(110)-oriented Si with H surface termination, band of the Si-H stretch of SiH bonded to Ge and two Si (one mode per cell) at the reacting site before the step H* + H* → H2(g) (at two bonded surface atoms (Ge-H and Ge-H)), cell area 1.3 nm²
functional: PBEsol
harmonic wavenumber: 2087 cm-1